Na2ZnGe2Se6 in Fmmm, Cd substituting for Zn, 1 in 4 by HSE → theoretical width of the largest electronic gap close to EF 2.440 eV, theoretical E_LUMO − E_HOMO 2.440 eV; vs measured: undoped Na2ZnGe2Se6 (tetragonal): band gap = 2.36 eV
monoclinic Zn2SrK2S4 in No. 12 by MS1 → theoretical width of the largest electronic gap close to EF 2.789 eV, theoretical E_LUMO − E_HOMO 2.789 eV
monoclinic Al2B5N7 in No. 8 by DD-r2SCANH → theoretical width of the largest electronic gap close to EF 3.996 eV, theoretical E_LUMO − E_HOMO 3.996 eV
rock-salt SrO in Fm-3m, Ca substituting for Sr, 1 in 16 by HSE → theoretical width of the largest electronic gap close to EF 4.787 eV, theoretical E_LUMO − E_HOMO 4.787 eV; vs measured: undoped SrO (Fm-3m): band gap = 5.8 eV
W2Mo2S7Te in Pm, I substituting for Te, 1 in 4 by HSE06+D3(BJ) → theoretical width of the largest electronic gap close to EF 1.150 eV, theoretical E_LUMO − E_HOMO 0.000 eV
tetragonal TaCaNO2 in No. 140, Mo substituting for Ta, 1-in-8 replacement by HSE → theoretical width of the largest electronic gap close to EF 1.572 eV, theoretical E_LUMO − E_HOMO 1.572 eV, total spin magnetic moment of the cell 0.999 μ_B, maximum local spin moment 0.888 μ_B; vs measured: undoped TaCaNO2 (perovskite, Pnma): optical gap = 2.4 eV (powder, from absorption onset wavelength, diffuse reflectance)
triclinic ordered SnS0.5Se1.5 in No. 1, As substituting for Se (site 5 of 6), 1-in-12 replacement by SCAN (remark: doubtful) → theoretical width of the largest electronic gap close to EF 0.462 eV
rhombohedral YC3O6H3 in No. 160, neutral H monovacancy, 26 atoms/cell by GW (G₀W₀@HSE06) → theoretical width of the largest electronic gap close to EF 5.269 eV, theoretical E_LUMO − E_HOMO 5.269 eV
monoclinic Zn3Cd2Mg3S8 in No. 6 by HSE → theoretical width of the largest electronic gap close to EF 2.971 eV, theoretical E_LUMO − E_HOMO 2.971 eV
M-fergusonite lutetium orthoniobate, As substituting for O (4-fold site), 1-in-16 replacement by HSE → theoretical width of the largest electronic gap close to EF 1.643 eV, theoretical E_LUMO − E_HOMO 1.643 eV, total spin magnetic moment of the cell 1 μ_B, maximum local spin moment 0.412 μ_B
trigonal Cd2MgSTe2 in No. 156, In substituting for Cd (next to 3 S and 1 Te), 1-in-8 replacement by HSE (remark: doubtful) → theoretical width of the largest electronic gap close to EF 0.383 eV, total spin magnetic moment of the cell 0.500 μ_B, maximum local spin moment 0.148 μ_B
monoclinic ordered Ga0.625Al0.375Sb in No. 8 by SG4 → theoretical width of the largest electronic gap close to EF 0.291 eV, theoretical E_LUMO − E_HOMO 0.291 eV